With r2SCAN meta-GGA, we obtain for the Ca-In compound CaIn2 in P63/mmc an energy liberated by reaction with solid Al of 0.00 eV per Al atom and a first-step aluminum uptake by weight of starting material of 0.0 %.
With r2SCAN meta-GGA, we obtain for ordered NiGe0.25Si0.75 in P21/m (remark: the crystal is unstable) an energy liberated by reaction with solid Al of 0.93 eV per Al atom.
Calculations on ZrH3 in Pm-3n with r2SCAN meta-GGA (remark: the crystal is unstable) yield an energy liberated by reaction with solid Al of 1.14 eV per Al atom.
With r2SCAN meta-GGA, we obtain for the dysprosium technetium boride DyTcB2 in Pnma an energy liberated by reaction with solid Al of 0.73 eV per Al atom and a first-step aluminum uptake by weight of starting material of 7.2 %.